- Pb6S2Te3Se [Cm]: DFT-PBEsol Voigt–Reuss–Hill shear modulus 28.34 GPa, modulus of elasticity (Hill average) 71.59 GPa, maximum zone-centre phonon frequency ω$_{max}$ of the modelled cell 183.0 cm⁻¹, mixing energy relative to Pb$_{3}$STe$_{2}$ and Pb$_{3}$SSe$_{2}$ in the P-3m1 structure 5.201 meV per atom, isotropic Poisson ratio (VRH) 0.263, longitudinal sound velocity v$_{l}$ (polycrystalline) 3.276 km s⁻¹
- Ag4 S1 Se1 Te4 Ti2 [No. 8]: PET-MAD-S 1.6 (machine-learned potential) Voigt–Reuss–Hill shear modulus 7.88 GPa, modulus of elasticity (Hill average) 22.37 GPa, maximum zone-centre phonon frequency ω$_{max}$ of the modelled cell 352.8 cm⁻¹, isotropic Poisson ratio (VRH) 0.419, longitudinal sound velocity v$_{l}$ (polycrystalline) 3.202 km s⁻¹, polycrystalline shear wave velocity 1.196 km s⁻¹
- MoMn$_{5}$ [C2/m, no. 12]: PET-OMat-S (machine-learned potential) Voigt–Reuss–Hill shear modulus 54.21 GPa, modulus of elasticity (Hill average) 145.1 GPa, isotropic Poisson ratio (VRH) 0.338, longitudinal sound velocity v$_{l}$ (polycrystalline) 5.108 km s⁻¹, polycrystalline shear wave velocity 2.526 km s⁻¹, Debye temperature from elastic constants 368.0 K
- TiNb2Fe2Pd [I4mm]: MACE-MPA-0 (machine-learned potential) Voigt–Reuss–Hill shear modulus 41.60 GPa, modulus of elasticity (Hill average) 115.3 GPa, maximum zone-centre phonon frequency ω$_{max}$ of the modelled cell 281.9 cm⁻¹, mixing energy relative to Ti$_{3}$Fe$_{2}$Pd and Nb$_{3}$Fe$_{2}$Pd in the P4/mmm structure -4.621 meV per atom, isotropic Poisson ratio (VRH) 0.385, longitudinal sound velocity v$_{l}$ (polycrystalline) 5.139 km s⁻¹
- SrCa4O5 [C2/m]: rigid-ion Morse (force field) Voigt–Reuss–Hill shear modulus 59.34 GPa, modulus of elasticity (Hill average) 150.4 GPa, isotropic Poisson ratio (VRH) 0.268, longitudinal sound velocity v$_{l}$ (polycrystalline) 6.993 km s⁻¹, polycrystalline shear wave velocity 3.939 km s⁻¹, Debye temperature from elastic constants 538.3 K
- BiSbSTe2 [C2/m]: rVV10 Voigt–Reuss–Hill shear modulus 18.81 GPa, modulus of elasticity (Hill average) 47.41 GPa, isotropic Poisson ratio (VRH) 0.261
- CaPdO3 [Cmcm]: DFT-PBEsol Voigt–Reuss–Hill shear modulus 77.50 GPa, modulus of elasticity (Hill average) 199.9 GPa, isotropic Poisson ratio (VRH) 0.290, longitudinal sound velocity v$_{l}$ (polycrystalline) 6.702 km s⁻¹, polycrystalline shear wave velocity 3.647 km s⁻¹
- Ti$_{2}$MoAl [P4$_{2}$/mmc, no. 131]: PET-OMAD-S (machine-learned potential) Voigt–Reuss–Hill shear modulus 60.21 GPa, modulus of elasticity (Hill average) 157.9 GPa, C11 226.4 GPa, C12 97.76 GPa, C13 87.67 GPa, C33 258.7 GPa